Calculated properties

With r2SCAN-L, we obtain for AlNi6Zr (P4/mmm, #123) a DOS within ~0.2 eV of E_F of 0.739 states/eV per atom.